Simulation summary

According to RPBE ΔSCF on r2SCAN+rVV10 geometries, a surface Ir atom (bonded to 9 Ir, and to Cl of the adsorbate; level with the adsorbate-free surface's top heavy atom; one of 3 alike) beside reacted SiCl2 (split into ClSi (on Ir) and Cl (on Ir)) on bare Ir(111) (coverage 0.98 per nm²) (remark: its lab check passed, but had no case like this; other products may be lower) has an EB(Ir 4f7/2) (EF = 0, calibrated to one experimental line) of 60.48 eV and an Ir 4f7/2 core-level shift with respect to the substrate line of -0.33 eV.